DFT results

GaAl3Mn3YO12 (R-3)
functional: HSE06
remark: not the ground state
density: 5.296 g/cm³
mean distance to the nearest neighbour: 1.928 Å
lattice constant a: 10.20 Å
lattice constant c: 6.230 Å
mean distance from Al to its 6 nearest neighbours: 1.901 Å
mean distance from Ga to its 6 nearest neighbours: 1.955 Å

CrMo2Nb3C6 (C2/m)
functional: PET-OMat-S (machine-learned potential)
bulk modulus: 277 GPa